Q: What does r2SCAN give for potassium metaphosphate in R3m?
A: The electron band mass is 0.64 m_0.

Q: What does r²SCAN+D3(BJ) give for ordered Bi2Te2.25S0.75 in Pm?
A: The electron band mass is 0.25 m_0.

Q: What does PBEsol give for NaAcTe2 in P63/mmc?
A: The electron band mass is 0.45 m_0.

Task: estimate the rVV10 result for PdSiS4 in C2/m (remark: doubtful).
Answer: electron band mass 0.42 m_0

Q: What does LDA give for Rb2NaRhI4Br2 in C2/m?
A: The electron band mass is 0.73 m_0.

Q: What does r2SCAN give for Zn4Sn3GeN8 in P1?
A: The electron band mass is 0.10 m_0.

Q: What does HSE06 give for Cs2KRbSe2 in P-4m2?
A: The electron band mass is 0.34 m_0.

Q: What does r2SCAN give for AgNaSn2Br6 in R3?
A: The electron band mass is 0.80 m_0.